compound & system & functional & remark & result \\
\hline
a-InGaZnO4 obtained at a quenching rate of 270 K ps⁻¹ & O atom (neighbours Ga at 1.91 Å (which has 5 O), Ga at 1.91 Å (5 O), In at 2.20 Å (5 O); 3.59 Å from the defect) at an O vacancy with one H 3.6 Å away (charge -1; as H on metal; the missing O was bonded to 2 In and 1 Ga; the metals nearest to the vacant site are Zn at 1.5 Å, In at 1.9 Å, Zn at 2.1 Å, Zn at 2.6 Å and Ga at 3.0 Å) & LAK on r2SCAN geometries & such values missed their lab check; a learned potential made the glass; metals trap two of the electrons, and in HSE06 such forms are almost never as stable as charge +1; includes a lasting rearrangement of the glass & ¹⁷O quadrupole coupling constant (C_Q) 3.06 MHz; quadrupolar asymmetry parameter η_Q 0.78 \\
amorphous phase of In-Ga-Zn-O with 2:1:1 cation stoichiometry & O atom (bonded to 3 In and 1 Ga; 3.71 Å from the defect) at interstitial H (charge -1; as H on metal; nearest metals In at 1.8 Å, Ga at 1.9 Å, Ga at 2.7 Å, Ga at 3.2 Å and In at 3.2 Å) & HSE06 on r2SCAN geometries & such values missed their lab check; a learned potential made the glass; the structure isn't a minimum in HSE06; usually not the lowest form at this charge; includes a lasting rearrangement of the glass & ¹⁷O quadrupole coupling constant (C_Q) 1.72 MHz \\
amorphous phase of In-Ga-Zn-O with 2:3:1 cation stoichiometry & O atom (bonded to 1 In and 2 Ga; 3.94 Å from the defect) at an O vacancy (charge +2; the missing O was bonded to 2 In and 2 Zn; nearest metals In at 1.8 Å, Zn at 2.0 Å, Zn at 2.3 Å, In at 3.0 Å and Ga at 3.3 Å) & DFT (r2SCAN) & such values missed their lab check; a learned potential made the glass; the sign means little, as η is near 1 & ¹⁷O quadrupole coupling constant (C_Q) 4.20 MHz; quadrupolar asymmetry parameter η_Q 0.93 \\
a-InGaO (In:Ga = 1:5) & O atom (bonded to 1 In and 2 Ga at 1.82 to 2.23 Å), defect-free, melt-quenched sample 3 & DFT (r2SCAN) & such values missed their lab check; a learned potential made the glass & ¹⁷O quadrupole coupling constant (C_Q) -3.63 MHz; quadrupolar asymmetry parameter η_Q 0.68 \\
amorphous phase of In-Ga-Zn-O with 1:3:6 cation stoichiometry & O atom (bonded to 1 In, 1 Ga and 2 Zn; to 1 In, 2 Ga and 1 Zn without the defect; 1.65 Å from the defect) at an O vacancy (charge +2; the missing O was bonded to 1 Ga and 3 Zn; nearest metals Zn at 2.0 Å, Zn at 2.0 Å, Ga at 2.2 Å, Zn at 2.8 Å and Ga at 3.0 Å) & DFT (r2SCAN) & such values missed their lab check; a learned potential made the glass; includes a lasting rearrangement of the glass & ¹⁷O quadrupole coupling constant (C_Q) 3.94 MHz; quadrupolar asymmetry parameter η_Q 0.81 \\
amorphous phase of In-Ga-Zn-O with 2:1:2 cation stoichiometry & O atom (bonded to 2 In and 1 Ga; 2.98 Å from the defect) at an O vacancy holding one H (charge +1; as H on metal; the missing O was bonded to 3 In and 1 Zn; nearest metals In at 1.8 Å, Zn at 2.0 Å, In at 2.2 Å, Ga at 3.5 Å and Zn at 3.7 Å) & DFT (r2SCAN) & such values missed their lab check; a learned potential made the glass; includes a lasting rearrangement of the glass & ¹⁷O quadrupole coupling constant (C_Q) 4.91 MHz; quadrupolar asymmetry parameter η_Q 0.15 \\
am-Ga2O3 & O atom (bonded to 3 Ga; 3.00 Å from the defect) at an O vacancy (charge 0; the missing O was bonded to 3 Ga; nearest metals Ga at 1.4 Å, Ga at 1.7 Å, Ga at 2.3 Å, Ga at 3.3 Å and Ga at 3.4 Å) & LAK on r2SCAN geometries & such values missed their lab check; a learned potential made the glass; includes a lasting rearrangement of the glass & ¹⁷O quadrupole coupling constant (C_Q) 4.73 MHz \\
amorphous phase of In-Ga-Zn-O with 2:1:3 cation stoichiometry & O atom (bonded to 1 In, 1 Ga and 1 Zn; 3.34 Å from the defect) at an O vacancy (charge +2; the missing O was bonded to 2 In and 2 Zn; nearest metals In at 2.4 Å, In at 2.4 Å, Zn at 2.6 Å, Zn at 3.4 Å and Zn at 3.5 Å) & HSE06 on r2SCAN geometries & such values missed their lab check; a learned potential made the glass & ¹⁷O quadrupole coupling constant (C_Q) 3.40 MHz \\
a-GaZnO (Ga:Zn = 1:2) & O atom (bonded to 4 Zn at 1.95 to 2.01 Å), defect-free, melt-quenched sample 5 & DFT (r2SCAN) & such values missed their lab check; a learned potential made the glass & ¹⁷O quadrupole coupling constant (C_Q) 1.89 MHz; quadrupolar asymmetry parameter η_Q 0.70 \\
amorphous phase of In-Ga-Zn-O with 1:4:1 cation stoichiometry & O atom (bonded to 1 In and 2 Ga at 1.81 to 2.09 Å), defect-free, melt-quenched sample 8 & DFT (r2SCAN) & such values missed their lab check; a learned potential made the glass & ¹⁷O quadrupole coupling constant (C_Q) 4.58 MHz; quadrupolar asymmetry parameter η_Q 0.15 \\
a-InZnO (In:Zn = 1:2) & O atom (bonded to 2 In and 3 Zn at 2.00 to 2.49 Å), defect-free, melt-quenched sample 3 & HSE06 on r2SCAN geometries & such values missed their lab check; a learned potential made the glass & ¹⁷O quadrupole coupling constant (C_Q) 3.30 MHz \\
a-GaZnO (Ga:Zn = 1:1) & O atom (bonded to 2 Ga and 1 Zn; 3.69 Å from the defect) at interstitial H (charge -1; as H on metal; nearest metals Zn at 1.6 Å, Ga at 1.8 Å, Zn at 2.4 Å, Ga at 3.0 Å and Zn at 3.1 Å) & HSE06 on r2SCAN geometries & such values missed their lab check; a learned potential made the glass; usually not the lowest form at this charge; the sign means little, as η is near 1 & ¹⁷O quadrupole coupling constant (C_Q) 4.09 MHz \\
amorphous Ga-Zn oxide (Ga:Zn = 2:1) & O atom (bonded to 2 Ga and 1 Zn at 1.81 to 2.00 Å), defect-free, quenched sample 7 & HSE06 on r2SCAN geometries & such values missed their lab check; a learned potential made the glass & ¹⁷O quadrupole coupling constant (C_Q) 5.89 MHz \\
amorphous phase of In-Ga-Zn-O with 1:2:1 cation stoichiometry & O atom (bonded to 3 Ga; 2.83 Å from the defect) at an O vacancy holding one H (charge -1; as H on metal; the missing O was bonded to 1 In and 2 Ga; nearest metals Ga at 1.7 Å, Ga at 2.1 Å, Ga at 2.5 Å, In at 3.2 Å and In at 3.4 Å) & LAK on r2SCAN geometries & such values missed their lab check; a learned potential made the glass; metals trap two of the electrons, and in HSE06 such forms are almost never as stable as charge +1; includes a lasting rearrangement of the glass; the sign means little, as η is near 1 & ¹⁷O quadrupole coupling constant (C_Q) -2.91 MHz \\
a-InZnO (In:Zn = 2:1) & O atom (bonded to 4 In; 3.62 Å from the defect) at an O vacancy holding two H (charge +2; as one H on metal and a hydroxyl; the missing O was bonded to 1 In and 2 Zn; nearest metals Zn at 1.7 Å, In at 2.1 Å, Zn at 2.5 Å, In at 3.4 Å and In at 3.5 Å) & HSE06 on r2SCAN geometries & such values missed their lab check; a learned potential made the glass & ¹⁷O quadrupole coupling constant (C_Q) 2.56 MHz \\
a-GaZnO (Ga:Zn = 5:1) & O atom (bonded to 3 Ga; 2.86 Å from the defect) at interstitial H (charge -1; as H on metal; nearest metals Ga at 1.5 Å, Zn at 2.2 Å, Ga at 2.7 Å, Ga at 3.0 Å and Ga at 3.3 Å) & DFT (r2SCAN) & such values missed their lab check; a learned potential made the glass; usually not the lowest form at this charge; includes a lasting rearrangement of the glass & ¹⁷O quadrupole coupling constant (C_Q) 6.46 MHz; quadrupolar asymmetry parameter η_Q 0.12 \\
amorphous In-Ga-Zn oxide (In:Ga:Zn = 3:2:1) & O atom (bonded to 3 In and 1 Ga at 1.96 to 2.25 Å), defect-free, quenched sample 4 & DFT (r2SCAN) & such values missed their lab check; a learned potential made the glass & ¹⁷O quadrupole coupling constant (C_Q) 4.04 MHz; quadrupolar asymmetry parameter η_Q 0.52 \\
amorphous In-Ga oxide (In:Ga = 2:1) & O atom (bonded to 3 In and 1 Ga at 2.00 to 2.29 Å), defect-free, quenched sample 7 & DFT (r2SCAN) & such values missed their lab check; a learned potential made the glass; the sign means little, as η is near 1 & ¹⁷O quadrupole coupling constant (C_Q) -2.04 MHz; quadrupolar asymmetry parameter η_Q 0.91 \\
amorphous phase of In-Ga-Zn-O with 5:1:3 cation stoichiometry & O atom (bonded to 2 In and 2 Zn; 3.79 Å from the defect) at an O vacancy with one H 2.4 Å away (charge -1; as H on metal; the missing O was bonded to 2 In, 1 Ga and 1 Zn; the metals nearest to the vacant site are In at 1.5 Å, In at 1.8 Å, Zn at 2.6 Å, Ga at 2.9 Å and Zn at 3.7 Å) & DFT (r2SCAN) & such values missed their lab check; a learned potential made the glass; it may ionize in a larger cell; metals trap two of the electrons, and in HSE06 such forms are almost never as stable as charge +1 & ¹⁷O quadrupole coupling constant (C_Q) -2.36 MHz; quadrupolar asymmetry parameter η_Q 0.76 \\
a-InGaO (In:Ga = 1:2) & O atom (bonded to 2 In and 1 Ga; 3.52 Å from the defect) at an O vacancy with one H 4.3 Å away (charge +1; as H on metal; the missing O was bonded to 1 In and 2 Ga; the metals nearest to the vacant site are Ga at 1.9 Å, In at 2.0 Å, Ga at 2.3 Å, In at 2.9 Å and Ga at 3.5 Å) & DFT (r2SCAN) & such values missed their lab check; a learned potential made the glass & ¹⁷O quadrupole coupling constant (C_Q) 6.26 MHz; quadrupolar asymmetry parameter η_Q 0.52 \\
am-In2O3 & O atom (bonded to 3 In; 2.69 Å from the defect) at an O vacancy with one H 2.5 Å away (charge -1; as H on metal; the missing O was bonded to 3 In; the metals nearest to the vacant site are In at 1.7 Å, In at 2.0 Å, In at 2.5 Å, In at 3.3 Å and In at 4.0 Å) & LAK on r2SCAN geometries & such values missed their lab check; a learned potential made the glass; it may ionize in a larger cell; metals trap two of the electrons, and in HSE06 such forms are almost never as stable as charge +1 & ¹⁷O quadrupole coupling constant (C_Q) 3.48 MHz \\
amorphous In-Zn oxide (In:Zn = 5:1) & O atom (bonded to 4 In at 2.10 to 2.18 Å), defect-free, quenched sample 5 & DFT (r2SCAN) & such values missed their lab check; a learned potential made the glass & ¹⁷O quadrupole coupling constant (C_Q) -2.20 MHz; quadrupolar asymmetry parameter η_Q 0.79 \\
a-InGaO (In:Ga = 3:1) & O atom (bonded to 3 In and 1 Ga at 1.85 to 2.52 Å), defect-free, melt-quenched sample 7 & HSE06 on r2SCAN geometries & such values missed their lab check; a learned potential made the glass; the sign means little, as η is near 1 & ¹⁷O quadrupole coupling constant (C_Q) 3.35 MHz \\
a-GaZnO (Ga:Zn = 1:5) & O atom (bonded to 4 Zn at 1.98 to 2.01 Å), defect-free, melt-quenched sample 6 & HSE06 on r2SCAN geometries & such values missed their lab check; a learned potential made the glass & ¹⁷O quadrupole coupling constant (C_Q) -1.94 MHz \\
amorphous In-Ga-Zn oxide (In:Ga:Zn = 1:1:2) & O atom (bonded to 1 In, 1 Ga and 2 Zn; 2.93 Å from the defect) at an O vacancy with one H 2.1 Å away (charge -1; as H on metal; the missing O was bonded to 2 Ga and 1 Zn; the metals nearest to the vacant site are Ga at 1.4 Å, Ga at 1.4 Å, Zn at 2.1 Å, In at 3.1 Å and Zn at 3.1 Å) & LAK on r2SCAN geometries & such values missed their lab check; a learned potential made the glass; metals trap two of the electrons, and in HSE06 such forms are almost never as stable as charge +1; the sign means little, as η is near 1 & ¹⁷O quadrupole coupling constant (C_Q) 1.93 MHz \\
amorphous In-Ga-Zn oxide (In:Ga:Zn = 3:1:1) & O atom (bonded to 2 In and 1 Ga at 1.78 to 2.18 Å), defect-free, quenched sample 5 & HSE06 on r2SCAN geometries & such values missed their lab check; a learned potential made the glass & ¹⁷O quadrupole coupling constant (C_Q) 4.81 MHz \\
amorphous In-Zn oxide (In:Zn = 1:5) & O atom (bonded to 1 In and 3 Zn at 1.95 to 2.26 Å), defect-free, quenched sample 6 & HSE06 on r2SCAN geometries & such values missed their lab check; a learned potential made the glass & ¹⁷O quadrupole coupling constant (C_Q) -1.88 MHz \\
amorphous In-Ga-Zn oxide (In:Ga:Zn = 10:1:1) & O atom (bonded to 3 In at 2.06 to 2.15 Å), defect-free, quenched sample 5 & HSE06 on r2SCAN geometries & such values missed their lab check; a learned potential made the glass & ¹⁷O quadrupole coupling constant (C_Q) 5.67 MHz \\
amorphous phase of In-Ga-Zn-O with 1:3:2 cation stoichiometry & O atom (bonded to 1 In, 1 Ga and 1 Zn at 1.95 to 2.10 Å), defect-free, melt-quenched sample 8 & HSE06 on r2SCAN geometries & such values missed their lab check; a learned potential made the glass & ¹⁷O quadrupole coupling constant (C_Q) 4.91 MHz \\